| Crystal | Symmetry | Functional | Average volume per atom [Å³/atom] |
|---|---|---|---|
| NbIr2 | P-1 | PET-OMat-S (machine-learned potential) | 15.6 |
| Pt₅Co₄Fe | No. 47 | GGA-PBEsol | 13.0 |
| In₂Pt₈Ni₃Fe₃ | No. 42 | GGA-PBEsol | 14.1 |
| Ni₂PtRh | No. 119 | GGA-PBEsol | 12.4 |
| ordered Hg₀.₂Zn₀.₈Te | No. 44 | Stillinger-Weber (force field) | 29.4 |
| Pb₆AuNi₃ | No. 12 | r2SCAN meta-GGA | 22.5 |
| ZnAu₈Hf₂ | No. 71 | PET-OMat-S (machine-learned potential) | 18.4 |
| Ti2GeO6 | P42/mnm | GGA-PBEsol | 10.1 |